We ran r2SCAN on a Zn atom (bonded to 3 O; 2.84 Å from the defect) at interstitial H (charge +1; as a hydroxyl; nearest metals In at 2.6 Å, Ga at 2.7 Å, Zn at 2.7 Å, Zn at 2.8 Å and Ga at 3.0 Å) in amorphous InGaZnO4 (remark: not checked against measurements; a learned potential made the glass; without the cell's charged background, about 0.2 eV higher per unit of positive charge; with the core hole its sign may differ) and found that its ΔEB(Zn 1s, initial state) with respect to the pristine-film Zn average is 0.66 eV and its defect-induced initial-state shift in the Zn 1s binding energy of the same atom is -0.15 eV.